Cr5 P4 in #87, substitutional Mo impurity at the Cr site (Mo_Cr) (12-fold site), site fraction 1/15 by HSE12s => density of states within about 0.4 eV of the Fermi level 0.319 states/eV per atom
Al1 Cu4 Ti2 W1 in #11 by r²SCAN+SOC => density of states within about 0.4 eV of the Fermi level 0.611 states/eV per atom
Cr3WMo2C6 in P3m1 by HSE06 => density of states within about 0.4 eV of the Fermi level 0.196 states/eV per atom
Hf2 N7 Ti1 Zr4 in #8, neutral N-site vacancy (V_N) (site 4 of 7), 42-atom simulation cell by r²SCAN => density of states within about 0.4 eV of the Fermi level 0.342 states/eV per atom
RuCo5Cu2 in P-6m2, Ni substituting for Cu, 12.5% Ni by SOGGA => density of states within about 0.4 eV of the Fermi level 1.026 states/eV per atom, spin polarisation near the Fermi level -35.53 %, net spin moment of the cell 31.84 μB, largest spin moment on one atom 1.599 μB
EuZn2Si2 in Fmmm by r²SCAN => density of states within about 0.4 eV of the Fermi level 0.427 states/eV per atom, spin polarisation near the Fermi level 54.34 %, largest spin moment on one atom 6.482 μB
In3 Ru1 Y2 in #194 by r²SCAN => density of states within about 0.4 eV of the Fermi level 0.525 states/eV per atom
Fe6 Si1 in #166, substitutional Cr impurity at the Fe site (Cr_Fe) (next to 8 Fe), site fraction 1/24 by r²SCAN+rVV10 (remark: doubtful) => density of states within about 0.4 eV of the Fermi level 0.627 states/eV per atom, spin polarisation near the Fermi level -34.96 %, net spin moment of the cell 53.64 μB, largest spin moment on one atom 2.710 μB
Ag2 Al1 Ca5 in #69, neutral Ag on the Al site (Ag_Al), 32-atom simulation cell by AM05 => density of states within about 0.4 eV of the Fermi level 0.695 states/eV per atom
Al2 Cu1 Pd1 in #123, neutral Al-site vacancy (V_Al), 32-atom simulation cell by r²SCAN => density of states within about 0.4 eV of the Fermi level 0.240 states/eV per atom
Ag5Cu3 in Cm by AM05 => density of states within about 0.4 eV of the Fermi level 0.284 states/eV per atom
Co11 Pd3 in #156, substitutional Zn impurity at the Co site (Zn_Co) (site 9 of 11), doped with 9.09% zinc by LDA (VWN) => density of states within about 0.4 eV of the Fermi level 0.957 states/eV per atom, spin polarisation near the Fermi level -48.04 %, net spin moment of the cell 16.82 μB, largest spin moment on one atom 1.752 μB